- Li2SrZn2Si2 (space group R-3m, no. 166): PBEsol bulk modulus 49 GPa
- SnVO4 (space group I41md): r2SCAN largest atomic magnetic moment 0.82 Bohr magnetons, magnetization 0.00 T, E(lowest non-FM order) − E(FM) -2 meV per magnetic atom